Computed values

* Ti₂BO (I4₁/amd, #141): r²SCAN cell volume per atom 10.0 Å3/atom
* RbNaDy₂O₄ (P6₃/mmc, #194): GGA-PBEsol cell volume per atom 15.2 Å3/atom
* Cs₃KSn₄P₄ (P6₃mc, #186): r²SCAN cell volume per atom 32.9 Å3/atom
* MgBeSi₂P₄ (Pc, #7): HSEsol cell volume per atom 18.4 Å3/atom
* Ag15Cd8MoSi8Te8Se24 (P1): r2SCAN+rVV10 cell volume per atom 26.4 Å3/atom
* Sr₃Sc₂O₅F₂ (I4/mmm, #139): HSE cell volume per atom 14.6 Å3/atom
* MgNiPt3O8 (R-3m): r2SCAN+U cell volume per atom 12.2 Å3/atom
* InGa₂S₄ (P1, #1): r2SCAN+rVV10 cell volume per atom 23.5 Å3/atom
* K₄₀Cu₈PtO₁₆Se₇ (I4/mmm, #139): HSEsol cell volume per atom 26.4 Å3/atom
* Sr₂₀Ag₃₃ (C2/m, #12): r2SCAN+rVV10 cell volume per atom 26.8 Å3/atom
* Cd3Al7B12 (P3m1): r²SCAN cell volume per atom 10.7 Å3/atom
* Ni₉As₈ (Fm3̄m, #225): GGA-PBEsol cell volume per atom 15.6 Å3/atom